{"compound": "GaZrRu2", "space_group": "P4/mmm", "method": "r2SCAN meta-GGA", "shear modulus [GPa]": 86.7, "Young's modulus [GPa]": 228, "Poisson ratio": 0.32, "density [g/cm³]": 9.87, "hydrostatic bulk modulus [GPa]": 206, "universal anisotropy index": 0.14}
{"compound": "NiFe3Sb4", "space_group": "P2/m", "method": "r2SCAN meta-GGA", "shear modulus [GPa]": 50.0, "Young's modulus [GPa]": 125, "Poisson ratio": 0.25, "density [g/cm³]": 8.11, "hydrostatic bulk modulus [GPa]": 82.4, "universal anisotropy index": 0.48}